SCAN0 run on triclinic Hf2PdS6 (#2) finished: calculated band gap Eg = 2.44 eV
HSE06+D3(BJ) run on triclinic VS3 (#2), +3% shear, axes [100] and [010] (remark: doubtful) finished: calculated band gap Eg = 1.38 eV
M06-2X run on trigonal Rb2LiCrI6 (#164), (0001) biaxial strain, ε = -2.25% finished: calculated band gap Eg = 3.73 eV
DFT (PBEsol) run on AgGaS2 (R3m) finished: calculated band gap Eg = 0.59 eV; vs lab value: AgGaS2 (I-42d): band gap 2.67 eV
EV93 run on monoclinic C3H2F6O4S2 (#4), at 1 GPa finished: calculated band gap Eg = 5.75 eV
hybrid DFT (HSE06) run on tetragonal La2Zn5Al3 (#115), at 4.5 GPa finished: calculated band gap Eg = 0.00 eV
hybrid DFT (HSE06) run on M'-LuTaO4 (#13) finished: calculated band gap Eg = 5.68 eV
HSEsol run on trigonal ordered Na0.5K2.5P (#156) finished: calculated band gap Eg = 0.78 eV